{"compound": "Co2PdPt8", "space_group": "C2/m", "method": "r²SCAN", "formation energy per atom [eV per atom]": -0.09}
{"compound": "RhCoSrSi2", "space_group": "#119", "method": "HSE", "calculated bandgap [eV]": 0.00}
{"compound": "Rh3YP", "space_group": "#107", "method": "r²SCAN", "L*": 80, "redness (a*)": -1, "CIE 1976 b* coordinate": -2, "CIELAB chroma": 2}
{"compound": "Rh2CoTe4", "space_group": "#12", "method": "r²SCAN", "volume [Å^3/atom]": 22.0}